Q: What does r2SCAN+SOC give for Mg8Sr3Er (P-4m2) (remark: doubtful: it includes the strain energy of another functional's geometry)?
A: The ΔH_mix relative to Mg2Sr (Fd-3m) and Mg2Er (Fd-3m) is 13.82 meV/atom.